Calculated properties

r²SCAN gives an O atom (bonded to 2 In, 1 Ga and 1 Zn; to 2 In and 1 Ga without the defect; 3.73 Å from the defect) at an O vacancy holding one H (charge +1; as H on metal; the missing O was bonded to 1 In and 2 Zn; nearest metals Zn at 1.8 Å, In at 2.2 Å, Zn at 2.3 Å, In at 2.8 Å and Ga at 3.1 Å) in amorphous InGaZnO4 generated with a cooling rate of 270 K/ps (remark: such values missed their lab check; a learned potential made the glass; includes a lasting rearrangement of the glass) a ¹⁷O quadrupole coupling constant (C_Q) of 5.16 MHz and an EFG asymmetry parameter η of 0.44.